4H-CSi, germanium-vacancy pair (Ge(Si)–V(Si)), Si(h)–Si(h) pair, M = 3 μB (q = -1), M = 2 μB (q = -2), metastable at q = -2 | HSE06 hybrid DFT (remark: the spin is unsure; the pair isn't bound at some charges; such values missed their lab check) | Franck–Condon relaxation energy in charge state -1 after a vertical transition from charge state -2 0.35 eV | Huang–Rhys factor in charge state -1, starting from the geometry of charge state -2 5.2 | effective harmonic phonon energy of the q = -1 potential energy curve in the -1/-2 configuration coordinate diagram 58 meV | Franck–Condon relaxation energy in charge state -2 after a vertical transition from charge state -1 0.35 eV | Huang–Rhys factor in charge state -2, starting from the geometry of charge state -1 5.0 | effective harmonic phonon energy of the q = -2 potential energy curve in the -1/-2 configuration coordinate diagram 61 meV
Si, tin-tellurium pair (Sn(Si)–Te(Si)), total magnetic moment 0 μB for q = +2 and 1 μB for q = +1 | r2SCAN meta-GGA (remark: depends on the cell's size; such values missed their lab check) | Franck–Condon relaxation energy in charge state +2 after a vertical transition from charge state +1 0.03 eV | Huang–Rhys factor in charge state +2, starting from the geometry of charge state +1 1.4 | effective harmonic phonon energy of the q = +2 potential energy curve in the +2/+1 configuration coordinate diagram 21 meV | Franck–Condon relaxation energy in charge state +1 after a vertical transition from charge state +2 0.03 eV | Huang–Rhys factor in charge state +1, starting from the geometry of charge state +2 1.3 | effective harmonic phonon energy of the q = +1 potential energy curve in the +2/+1 configuration coordinate diagram 19 meV